First-principles data

At the DFT (PBEsol) level, the (110) facet of vanadium gold sulfide (V2AuS4) (space group Imm2) (film thickness 9.2 Å) shows a surface energy per unit area of 1.1 J m⁻². At the r2SCAN+SOC level, the (110) surface of Ti3MoRu2 (space group P4/mmm) (8.7 Å film) shows a surface energy per unit area of 2.7 J m⁻². At the DFT (PBEsol) level, the (100) surface of Sc4SiTe3 (space group I4/mmm) (5.7 Å film) shows a surface energy per unit area of 0.5 J m⁻². At the PET-MAD-S 1.6 (machine-learned potential) level, intermetallic Ca3Au9Sn2 (010) (space group C2/m) (film thickness 10.4 Å) shows a surface energy per unit area of 0.9 J m⁻².